Formula, Space group, System, Functional, Result
RbMnSb, "P4/nmm, no. 129", -, BEEF-vdW, net spin moment 0.0 Bohr magnetons per atom
C8H9NSe, "P-1, no. 2", -0.75% biaxial strain in the (001) plane, rVV10, volume 10 A^3/atom
HfTiNbPb, "P4mm, no. 99", -, DFT-LDA, DOS near EF (about ±0.2 eV) 0.702 states/eV per atom; average vF 3.740 10⁵ m/s
MgScAl6, "P4/mmm, no. 123", +0.5% biaxial strain in the (001) plane, GGA-PBEsol, DOS near EF (about ±0.2 eV) 0.421 states/eV per atom; energy relative to the unstrained structure 0.542 meV atom⁻¹; mean in-plane stress σ∥ (positive = tensile) 0.833 GPa
Zr2SiC, P63/mmc, +1% biaxial strain in the (0001) plane, revTPSS, theoretical Eg 0.0 eV
AgGaP2Se6, P-31c, +1% biaxial strain in the (0001) plane, r2SCAN+D3(BJ), energy relative to the unstrained structure 1.808 meV atom⁻¹; mean in-plane stress σ∥ (positive = tensile) 1.284 GPa
Li3RhO4, "I4/mmm, no. 139", -, PBEsol+DMFT, maximum dynamically screened moment of a d shell in the paramagnetic state 0.615 Bohr magnetons; largest instantaneous d-electron local moment 1.573 Bohr magnetons; quasiparticle mass renormalisation 1.381
Nb2Ir3Co3, "P-6m2, no. 187", -, r²SCAN, theoretical Eg 0.0 eV
monoclinic Cu2SiS3, -, +1.8% shear strain between [100] and [010], GGA-PBEsol, electron effective mass m* 0.21 m_0
NbSn2Se2Te4, "P3m1, no. 156", -, PBEsol+SOC, DOS near EF (about ±0.2 eV) 0.773 states/eV per atom
Ta4VMo, Amm2, -, r²SCAN, volume 17 A^3/atom
C4H6, "C2/m, no. 12", -0.75% biaxial strain in the (001) plane, HISS, theoretical Eg 6.6 eV
LiLaO2, "P4/nmm, no. 129", on the lattice of LiYO2, GGA-PBEsol, elastic stiffness c11 242.4 GPa; elastic stiffness c12 147.8 GPa; elastic stiffness c13 131.5 GPa; elastic stiffness c33 284.8 GPa; elastic stiffness c44 -91.93 GPa
Al2NbVO8, Pmma, +2.4% biaxial strain in the (001) plane, r²SCAN, directionally averaged hole effective mass (harmonic mean) 1.518 m_0
ScRh3Co3Ge4, "P-6m2, no. 187", -, GGA-PBE, net spin moment 0.0 Bohr magnetons per atom
CuMoF6, "R-3, no. 148", -, GGA-PBEsol, volume 13 A^3/atom